crystal; system; theory; remark; result
methyl-functionalized amorphous SiO2 (model of SiOCH) with 2.8 Si-CH3/nm² and 1.4 OH/nm²; reaction O-H* + AlMe3 → O-AlMe2* + CH4 (AlMe3 = trimethylaluminium), 1.45 nm² cell; rev-vdW-DF2//r2SCAN+rVV10; "not checked against measurements; one patch of a glass that a learned potential made; the slab may have a lower form"; "reaction energy (from the separated reactants to the adsorbed products) -2.18 eV; reaction energy (from the separated reactants to the separated products) -2.06 eV; desorption energy of the gaseous product 0.13 eV"
Pd single atom + V_S(top) in free-standing 1T-HfS2 monolayer; where it lands from below; r2SCAN+rVV10; this method missed its lab check; height above the sheet's mid-plane -1.55 Å
GaN; W replacing Ga (WGa), charge +3, no free-carrier scattering, averaged over directions; r2SCAN + T-matrix and Boltzmann transport; "this method missed its lab check on dopants that give free carriers; the defect's scattering is probably a little low"; "threshold defect concentration (lowering the lattice thermal conductivity at 300 K by 10%) 3e+18 cm⁻³; threshold defect concentration (lowering the lattice thermal conductivity at 300 K by 50%) 4.5e+19 cm⁻³"
pristine p(2×2)-reconstructed Si(100) with buckled dimers; "Si atom (in C3H9Si; bonded to 3 C, and to Si of the surface) of reacted SiMe3F (split into C3H9Si (on Si) and F (on Si)), coverage 0.85 per nm²"; HSE06 ΔSCF on r2SCAN+rVV10 geometries; "its lab check passed, but had no case like this; other products may be lower"; "core-level Si 2p3/2 binding energy (from the vacuum level of the adsorbate-free surface, calibrated to one measured line) 104.83 eV; core-level Si 2p3/2 binding-energy shift (relative to the substrate's own line) 0.54 eV"
the reaction SiHCl3* → SiHCl2* + Cl* on Si-terminated C49-TiSi2(021) (axes a < c < b); -; RPBE//rev-vdW-DF2; not checked against measurements; reaction energy (each species adsorbed separately) -0.69 eV
gas-phase ion-pair formation e⁻ + HNMe2 → NMe2⁺ + H⁻ + e⁻; parent molecule: dimethylamine; ωB97M-V//ωB97X-D3(BJ); "not checked against measurements; a ground state's spin is unsure; the ion is taken intact, though it has a lower isomer"; thermochemical threshold energy at 0 K 11.98 eV
rock salt Ga0.75Sc0.25N with La on 2.08% of the cation sites; stress-free, one quasi-random Ga35Sc12LaN48 cell; HSE06 on r2SCAN+rVV10 geometries; this method missed its lab check; calculated band gap (counting any defect levels) 2.43 eV
(2×2)-O/Ru(0001) (0.25 ML, hcp hollow); "C atom (bonded to 3 H and Si; C-Si 1.89 Å; one of 2 alike) of intact adsorbed SiMe3(NHSiMe3), coverage 0.99 per nm²"; PBEsol ΔSCF on r2SCAN+rVV10 geometries; its lab check passed, but had no case like this; core-level C 1s binding energy (from the Fermi level, calibrated to one measured line) 283.51 eV